Computed values

Calculations on an In atom (bonded to 5 O; to 6 O without the defect; 2.37 Å from the defect) at an O vacancy holding one H (charge +1; as H on metal; the missing O was bonded to 4 In; nearest metals In at 2.1 Å, In at 2.2 Å, In at 2.4 Å, In at 2.8 Å and Zn at 3.7 Å) in amorphous In-Zn-O with In:Zn = 2:1 with DFT (r2SCAN) (remark: not checked against measurements; a learned potential made the glass; the structure isn't a minimum in HSE06; without the cell's charged background, about 0.2 eV higher per unit of positive charge; with the core hole its sign may differ) yield an initial-state In 1s binding-energy shift (relative to its element's mean in the defect-free film) of 0.27 eV and an initial-state In 1s binding-energy shift (relative to the same atom without the defect) of 0.25 eV.

Calculations on an O atom (bonded to O) of intact adsorbed O2 on clean W(110) (areal coverage of 0.88 per square nanometer) with RPBE ΔSCF on r2SCAN+rVV10 geometries (remark: its lab check passed, but had no case like this; at best metastable, as a reacted form is lower) yield a core-level O 1s binding energy (from the Fermi level, calibrated to one measured line) of 530.32 eV.

With r2SCAN ΔSCF on r2SCAN+rVV10 geometries, we obtain for an Al atom (bonded to 3 C, and to O of the surface) of intact adsorbed AlMe3 on bare anatase TiO2(101) (coverage 0.86 per nm²) (remark: not checked against measurements) a core-level Al 2p3/2 binding-energy shift (relative to Al bonded to 3 C in gaseous AlMe3) of -1.56 eV, an initial-state part of the Al 2p3/2 shift (relative to Al bonded to 3 C in gaseous AlMe3) of -0.03 eV and a final-state (screening) part of the Al 2p3/2 shift (relative to Al bonded to 3 C in gaseous AlMe3) of -1.53 eV.

With ωB97M-V//r2SCAN+rVV10, we obtain for the reaction Hf* + 4 F* + 2 PMe3(g) → Hf vacancy + HfF4(PMe3)2(g) at a top Hf atom (originally bonded to 6 F; already out on the surface, 6.3 Å from its lattice site) on fluorinated monoclinic HfO2(-111) surface at a F coverage of 18.3 nm⁻² (1.31 nm² cell of a rebuilt version of the surface) (remark: not checked against measurements; the surface has many rebuilt forms, and lower ones may exist; the surface is metastable, as it has a lower form) an overall reaction energy per atom removed of 0.90 eV.

Calculations on the gas-phase dissociative ionization e⁻ + Ti(CH2Ph)Cl3 → TiCl3 + CH2Ph⁺ + 2 e⁻ with B2GP-PLYP-D3(BJ)//ωB97X-D3(BJ) (remark: not checked against measurements) yield a thermochemical threshold energy at 0 K of 9.20 eV.

Calculations on a Li_Al-Si_Al pair in wurtzite AlN [P63mc] (ground-state configuration in each charge state) with hybrid DFT (HSE06) (remark: the spin is unsure; not checked against measurements) yield a transition level above the valence band top at a hydrostatic volume change of -1.5% (+1/0) of 0.618 eV, a transition level above the valence band top at a hydrostatic volume change of +1.5% (+1/0) of 0.672 eV, a transition level above the valence band top at -2% biaxial strain in the (001) plane (+1/0) of 0.827 eV, a transition level above the valence band top at +2% biaxial strain in the (001) plane (+1/0) of 0.484 eV, a transition level above the valence band top at -1% strain under uniaxial stress along [100] in the most favourable orientation (+1/0) of 0.701 eV and a transition level above the valence band top at +1% strain under uniaxial stress along [100] in the most favourable orientation (+1/0) of 0.615 eV.

Calculations on the Ge dangling bond backed by Si_2Ge, with added F, in the interface region of SiO2 on a strain-relaxed Si0.5Ge0.5(001) substrate (within Si0.5Ge0.5, 0.5 Å from interface no. 2) with hybrid DFT (HSE06) (remark: one site in one model; shallow levels aren't counted; a lower structure may be missing) yield a stable charge across the gap of Si0.5Ge0.5 of 0.00 e.

Calculations on the etch step (*O)SiF3 + CF3(g) → *OCF3 + SiF3(g) (CF3• breaking the last Si-O back bond, from the O side; once the site has reacted with 2 HF) on am-SiO2 with 4.1 F per nm² of surface (starting geometry around one Si atom: Si-F bonds of 1.56, 1.57 and 1.57 Å, Si-O bond of 1.60 Å, in a cell of 1.45 nm²) with r2SCAN+rVV10 (remark: one patch of a glass that a learned potential made; one site of one small amorphous model; the surface is metastable, as it has a lower form) yield a length of the new O-C bond in the product of 1.34 Å.

Calculations on an ordered monolayer of the phosphonic acid C6H7O3P (R-PO(OH)2 → RPO3H* + ½ H2, R = phenyl) on clean Nb(110) (3.72 molecules/nm², 2 per cell) with optB88-vdW on rev-vdW-DF2 geometries (remark: this kind of calculation missed its lab check; such changes were mostly too negative; noisy by about 0.05 eV; a ring has leant over, and binds through its carbons; a proton has passed between the heads, so the equation gives their average form) yield a change in work function on coating of -1.15 eV.

Calculations on phosphorus trapped by the nitrogen vacancy in ZrN [Fm-3m] with DFT (r2SCAN) (remark: not checked against measurements) yield a log10 of the vacancies per host atom needed to trap half of the P (100 °C) of -77.6, a log10 of the vacancies per host atom needed to trap half of the P (400 °C) of -42.8 and a log10 of the vacancies per host atom needed to trap half of the P (800 °C) of -26.6.

Calculations on an O vacancy with added H near the interface of amorphous SiO2 on β-Ga2O3(-201) (1.0 Å inside β-phase Ga2O3 from interface #1) with DFT (r2SCAN) (remark: one site in one model; a nearby site is lower; a lower state of another sort isn't counted; the passivant doesn't stay bonded at the defect; its depth differs with its charge; not checked against measurements) yield a binding energy (positive if bound) relative to interstitial H 5.2 Å into the β-Ga2O3 (Fermi level at mid-gap of β-Ga2O3) of 1.10 eV.

With r2SCAN ΔSCF on HSE06 geometries, we obtain for an N atom (bonded to 1 Si at 1.69 Å and 3 Ga at 1.98 to 2.04 Å; bonded to the added Si; 1.5 Å into the GaN from the interface at the Ga face (0001) of GaN) at a Ga dangling bond (backed by three N) with Si in place of the Ga (charge +2; 1.3 Å into the GaN from the interface at the Ga face (0001) of GaN) in a stack of SiO2 on the polar faces of GaN (remark: atoms' shifts narrowly missed their lab check; one small model of the interface) a core-level N 1s binding-energy shift (relative to the mean line inside the GaN without the defect) of 1.44 eV.

Calculations on the band of the Ir-H stretch of IrH bonded to 9 Ir (one mode per cell) at the reacting site after the step H2O → OH* + H* (H2O dissociates at a bond to H) on bare Ir(111) (1.0 nm² cell) with r2SCAN+rVV10 (remark: not checked against measurements; the product may have lower forms) yield an infrared intensity (per cell, field normal to the surface) of 4.5 km/mol.

Calculations on Li on Si's site in Si2CN4 [Aea2] with DFT (r2SCAN) (remark: this charge state isn't settled) yield a distance from the Li atom to its nearest neighbour, N (charge -3) of 1.97 Å and a displacement of the Li atom from the lattice site (charge -3) of 0.23 Å.

Calculations on a Se_As-V_Ga pair in zinc-blende GaAs (charge 0, spin 1, about Cs symmetry, nucleus: As with 4 Ga at 2.45 to 2.47 Å, 4.06 Å from the atom with the most spin, mean of 2 alike) with PBEsol on HSE06 geometries (remark: the ground state is unsure; the isotropic part lacks core polarization; in a test radical the isotropic part was over 25% off the all-electron value) yield an isotropic ⁷⁵As hyperfine coupling a of 6.51 MHz and an axial ⁷⁵As hyperfine coupling b (A∥ = a + 2b) of 7.62 MHz.

Calculations on a Cu_Zn-In_Zn pair in wurtzite ZnO [P63mc] (charge +1, spin 1/2, about C1 symmetry, nucleus: Zn with 4 O at 1.94 to 2.00 Å, 3.34 Å from the atom with the most spin) with hybrid DFT (HSE06) (remark: the isotropic part lacks core polarization) yield an isotropic ⁶⁷Zn hyperfine coupling a of -1.82 MHz and an axial ⁶⁷Zn hyperfine coupling b (A∥ = a + 2b) of 0.17 MHz.

Calculations on substitutional Ir on one Si site 1.5 Å below the Si-terminated IrSi(011) surface (lattice constants ordered b < a < c) with rev-vdW-DF2 (remark: a whole plane shifted sideways, so it may depend on the slab's size) yield a height of Ir above the clean surface's top atoms of -1.52 Å, a displacement of Ir from the lattice site of 0.41 Å, a distance from Ir to the nearest Si of 2.40 Å, a distance from Ir to the nearest Ir of 2.54 Å, a Bader charge of Ir of -0.32 e and a largest displacement of a host atom of 0.58 Å.

With r2SCAN+rVV10//rev-vdW-DF2, we obtain for the reaction C2H2* → CHC* + H* on Al-terminated NiAl(100) (remark: the same calculation in rev-vdW-DF2 missed its lab check) an activation barrier from the adsorbed reactant of 1.30 eV and an energy of the transition state relative to the gas-phase reactant of -1.90 eV.

With r2SCAN+rVV10, we obtain for tetragonal P42/nmc Hf0.5Zr0.5O2 with Pr substituting 18.8% of the cation sites and charge-compensating vacancies on 4.69% of the O sites (stress-free, Hf13Zr13Pr6O61 SQS supercell, one configuration) (remark: the tetragonal cell is distorted, and is tetragonal only on average; nearer to cubic than to tetragonal) a density of 7.946 g/cm³.

Calculations on a Si dangling bond (backed by two O and one Si) with added F near the interface of SiO2 on Si(001) (model 2) (distance from interface 1 into the amorphous SiO2: 0.9 Å) with HISS (remark: one site in one model; shallow levels aren't counted; a lower structure may be missing) yield a stable charge across the gap of Si of 0.00 e.

With r2SCAN ΔSCF on HSE06 geometries, we obtain for an O atom (bonded to 2 Al at 1.68 to 1.70 Å with an angle of 164°; 3.0 Å from the defect's centre; 4.8 Å into the amorphous Al2O3 from the interface) at an O vacancy with added 2 H (charge 0; 2.2 Å into the amorphous Al2O3 from the interface) in a stack of non-crystalline Al2O3 layer over a non-crystalline SiO2 underlayer (remark: atoms' shifts narrowly missed their lab check; one small model of the interface) a core-level O 1s binding-energy shift (relative to the same atom without the defect) of -0.09 eV.

With r2SCAN+rVV10//rev-vdW-DF2, we obtain for release of N,N'-dimethylacetamidinate from adsorbed Al(Me-amd)(C2H5) as Me-amd*, leaving Al(C2H5)*, on Al/Ru-terminated RuAl(110) (Me-amd: N,N'-dimethylacetamidinate) (remark: this method puts whole depositions too far uphill; the slab's lower magnetic state isn't used) a reaction energy (each species adsorbed separately) of 0.02 eV.

With G0W0@ωB97X-D3(BJ)//ωB97X-D3(BJ), we obtain for gaseous SeHI (name: hydridoiodoselenium) (remark: not checked against measurements) a binding energy of occupied level 6 (counted from the highest, with levels of like energy grouped) of 20.6 eV and a binding energy of occupied level 7 (counted from the highest, with levels of like energy grouped) of 23.6 eV.

Calculations on a Ga atom (neighbours O at 1.82, 1.85, 1.89 and 1.92 Å; nearest metal Zn at 2.63 Å; 2.88 Å from the defect) at interstitial H (charge +1; as a hydroxyl; nearest metals Ga at 2.4 Å, Ga at 2.4 Å, Ga at 2.6 Å, Ga at 2.9 Å and Ga at 2.9 Å) in amorphous Ga-Zn-O with Ga:Zn = 2:1 with HSE06 ΔSCF on r2SCAN geometries (remark: not checked against measurements; a learned potential made the glass; includes a lasting rearrangement of the glass; without the cell's charged background, about 0.2 eV higher per unit of positive charge) yield a core-level Ga 2p binding-energy shift (relative to its element's mean in the defect-free film) of 0.22 eV.

Calculations on the dissociation of adsorbed SiH3CH3 into adsorbed CH3 and SiH3 on the Ni/Si-terminated NiSi(111) surface bearing 2.6 PF3 per nm² (slab area 1.16 × 10⁻¹⁴ cm² per cell) with harmonic transition-state theory on r2SCAN+rVV10//rev-vdW-DF2 (remark: the same calculation in rev-vdW-DF2 missed its lab check on clean surfaces' barriers) yield a log10 of the forward rate constant in s⁻¹ (200 °C) of -3.8, a log10 of the forward rate constant in s⁻¹ (300 °C) of -1.1, a log10 of the forward rate constant in s⁻¹ (400 °C) of 0.8, a log10 of the backward rate constant in s⁻¹ (300 °C, per site at unit coverages) of -13.1 and a log10 of the reaction probability per collision from the gas (300 °C, if the layer doesn't block it) of -13.3.

Calculations on the short-circuited Pt/BaTiO3/Pt heterostructure (tetragonal P4mm film, all layers (001)-oriented) (17 cation planes thick, ending in BaO, at -3% biaxial strain, fcc Pt strained to fit the film, abrupt single-domain model, at the interface that the polarization points away from) with r2SCAN+rVV10 (remark: not checked against measurements) yield a distance from the film's outermost cations to the electrode's first plane of 2.78 Å, a buckling of the electrode's first plane of 0.43 Å, a Bader charge of the nearer half of the electrode of 0.24 e/nm², a mean Bader charge of the film's outermost O of -1.15 e and a greatest height of the film's O beyond its outermost cations of 0.52 Å.

Calculations on a Be_In-Si_In pair in zinc-blende InP (charge 0, Cs symmetry, local vibrational mode: the 9th highest of 12 found about its light atoms, in a phonon gap) with DFT (r2SCAN) (remark: its lab check passed, but had no case like this; further local modes may be missing; the cell may be too small) yield a harmonic wavenumber of 242 cm-1.

With DFT (r2SCAN), we obtain for an O atom (bonded to 2 Ga and 1 Zn; 3.45 Å from the defect) at an O vacancy (charge +2; the missing O was bonded to 1 In, 1 Ga and 2 Zn; nearest metals Ga at 2.5 Å, In at 2.6 Å, Zn at 2.6 Å, Zn at 3.4 Å and Ga at 3.5 Å) in amorphous In-Ga-Zn oxide (In:Ga:Zn = 1:2:1) (remark: such values missed their lab check; a learned potential made the glass) a quadrupole coupling C_Q of ¹⁷O of 5.12 MHz and a field-gradient asymmetry η of 0.41.

Calculations on an Na atom dissolved interstitially in amorphous Ni60Nb40 (starting positions at the largest voids, after relaxation, mean over sites) with DFT (r2SCAN) (remark: this method missed its lab check; a learned potential made the glass; single hops understate the barrier to diffusion) yield a barrier of the easiest single hop of 2.06 eV.

Calculations on the gas-phase dissociative ionization e⁻ + BH(iPr)2 → BH(iPr) + iPr⁺ + 2 e⁻ with B2GP-PLYP-D3(BJ)//ωB97X-D3(BJ) (remark: not checked against measurements) yield a thermochemical threshold energy at 0 K of 11.39 eV.

Calculations on a vacant Sb lattice site in zinc-blende GaSb [F-43m] ([defect] = 1×10²⁰ cm⁻³, q = +3, ignoring scattering from mobile carriers) with PBEsol (partly with r2SCAN force constants) + T-matrix and Boltzmann transport (remark: the same calculation in r2SCAN missed its lab check on dopants that give free carriers; the defect's scattering is probably a little low; the host's gap nearly or wholly closes in this functional; a lower structure may have been missed; this charge state may not be the stable one) yield a lattice thermal conductivity at 300 K (free paths limited by boundaries to 20 nm) of 2.43 W/(m K), a lattice thermal conductivity at 300 K (free paths limited by boundaries to 100 nm) of 3.75 W/(m K) and a lattice thermal conductivity at 300 K (free paths limited by boundaries to 1000 nm) of 5.44 W/(m K).

Calculations on a Cu_i center in α-Al2O3 [R-3c] (net magnetization 0 μB (q = +1), 1 μB (q = 0)) with hybrid DFT (HSE06) (remark: one charge is never the lowest (negative U); from an extrapolated curve; such values missed their lab check) yield a relaxation energy (charge 0, from the geometry of charge +1) of 1.85 eV and a Huang Rhys factor (charge 0, from the geometry of charge +1) of 45.